Simulation summary

wurtzite Al0.67Sc0.33N(0001) film sandwiched between Ti-terminated TiN(111) electrodes under short-circuit conditions, 8 cation planes, ordered alloy, zigzag minority-cation chains, rock-salt TiN matched to film, abrupt, single domain, Mo-for-metal swap in the first electrode plane at the top interface, polarized toward the top interface; spin-polarized r2SCAN+rVV10 on geometries relaxed without spin (remark: the same calculation in HSE06 missed its lab check; the electrode is strained by up to 5.6%); n-type SBH (polarization away from the interface): 0.68 eV; n-type SBH (polarization into the interface): 1.71 eV; φBp at the interface where P points from the electrode into the film: 2.69 eV; hole Schottky barrier height with polarization pointing toward the interface: 1.66 eV
zero-bias junction of FE Hf0.5Zr0.5O2(001) (Pca2_1) with Ti-terminated TiN(111) on both sides, 8-cation-plane film, ordered alloy, TiN (rock salt) strained in-plane to the film, abrupt interfaces, single domain, P referenced to cubic fluorite, top interface short of 1/2 O per outermost cation, P pointing toward the top interface; PBEsol on r2SCAN+rVV10 geometries (remark: the same calculation in HSE06 missed its lab check; the film became distorted at an interface); n-type SBH (polarization away from the interface): 0.84 eV; n-type SBH (polarization into the interface): 0.35 eV